Computed values

sodium iron aluminum oxide Na₄Fe₃AlO₈ in P1, no. 1
functional: r²SCAN+U
electron occupation of the 3d subshell per iron atom: 5.7
normalized first moment of the occupied Fe 3d projected density of states about the VBM: -4.62 eV
electron occupation of the 3p subshell per aluminum atom: 0.7
normalized first moment of the occupied Al 3p projected density of states about the VBM: -2.90 eV
electron occupation of the 2p subshell per oxygen atom: 5.2
normalized first moment of the occupied O 2p projected density of states about the VBM: -2.00 eV

intermetallic VNi₆Pd in P4/mmm, no. 123
functional: r²SCAN
electron occupation of the 3d subshell per vanadium atom: 3.9
band center ε_3d − E_F of occupied V states: -2.69 eV
electron occupation of the 3d subshell per nickel atom: 8.8
band center ε_3d − E_F of occupied Ni states: -2.04 eV
electron occupation of the 4d subshell per palladium atom: 9.4
band center ε_4d − E_F of occupied Pd states: -3.42 eV